Calculated properties

According to rev-vdW-DF2//PBE0-D3(BJ), the gas-phase reaction RhO2 → Rh + O2 (remark: the same calculation in ωB97M-V missed its lab check on main-group barriers; the saddle lies below the separated products) has a one-step enthalpy of activation, 298 K of 337.2 kJ mol⁻¹.

At the PBE0-D3(BJ) level, the gas-phase reaction Zr(nPr)(NMe2)3 → ZrH(NMe2)3 + propene (remark: not checked against measurements) shows a Δ‡H at 298 K (one step) of 127.4 kJ mol⁻¹ and an entropy of activation at 298 K and 1 bar (one step) of -10 J/(mol K).

At the r2SCAN-D4//PBE0-D3(BJ) level, the gas-phase reaction Al(vinyl)3 → AlH(vinyl)2 + C2H2 (remark: not checked against measurements; the saddle lies below the separated products) shows a Δ‡H at 298 K (one step) of 185.6 kJ mol⁻¹.

At the PBE0-D3(BJ) level, the gas-phase reaction SiH3(NEtMe) → SiH3(NHMe) + C2H4 (remark: not checked against measurements) shows a Δ‡H at 298 K (one step) of 281.5 kJ mol⁻¹ and an entropy of activation at 298 K and 1 bar (one step) of -5 J/(mol K).

According to ωB97M(2)//PBE0-D3(BJ), the gas-phase reaction W(O)HF3 → WOF2 + HF (remark: not checked against measurements) has a Δ‡H at 298 K (one step) of 217.5 kJ mol⁻¹.

According to r2SCAN+rVV10//ωB97M-V, the gas-phase reaction CH2ICHO → CH2CO + HI (remark: the same calculation in ωB97M-V missed its lab check on main-group barriers) has a one-step enthalpy of activation, 298 K of 166.9 kJ mol⁻¹.

According to r2SCAN+rVV10//PBE0-D3(BJ), the gas-phase reaction CH3CHNH → CH3CN + H2 (remark: the same calculation in ωB97M-V missed its lab check on main-group barriers) has a one-step enthalpy of activation, 298 K of 365.8 kJ mol⁻¹.

According to PW6B95-D3(BJ)//ωB97X-D3(BJ), the gas-phase reaction MoO2Br2 + Si(OH)(OSiH3)3 → MoO(OSi(OSiH3)3)(OH)Br2 (second reactant: a molecular model of a lone silanol; surface modeled: silica) (remark: not checked against measurements) has a singlet TS enthalpy relative to isolated reactants (T = 298 K) of 46.8 kJ mol⁻¹.

At the PW6B95-D3(BJ)//ωB97X-D3(BJ) level, the gas-phase reaction WF6 + Si(OH)(OSiH3)3 → W(OSi(OSiH3)3)F5 + HF (second reactant: a molecular model of a lone silanol; surface modeled: silica) (remark: not checked against measurements) shows a singlet TS enthalpy relative to isolated reactants (T = 298 K) of 43.1 kJ mol⁻¹.

According to PBE0-D3(BJ), the gas-phase reaction ScH3 + H2O → ScH2(OH) + H2 (remark: not checked against measurements; the reactants first form a complex; the barrier from the reactants' complex may be much higher) has a ΔH‡ (298 K), one step, relative to separated reactants of -113.2 kJ mol⁻¹ and an activation entropy ΔS‡ at 298 K and 1 bar, elementary step, referenced to the isolated reactants of -132 J/(mol K).

According to PBE0-D3(BJ), the gas-phase reaction SiH(NMe2)3 + NH3 → Si(NH2)(NMe2)3 + H2 (remark: not checked against measurements; the barrier from the reactants' complex may be much higher) has a ΔH‡ (298 K), one step, relative to separated reactants of 153.2 kJ mol⁻¹ and an activation entropy ΔS‡ at 298 K and 1 bar, elementary step, referenced to the isolated reactants of -163 J/(mol K).

According to optB88-vdW//PBE0-D3(BJ), the gas-phase reaction Ni(CH2CHCH2)2 → Ni + CH2CHCH2CH2CHCH2 (remark: the same calculation in ωB97M-V missed its lab check on main-group barriers; the saddle lies below the separated products; the products need a change of spin) has a one-step enthalpy of activation, 298 K of 120.8 kJ mol⁻¹.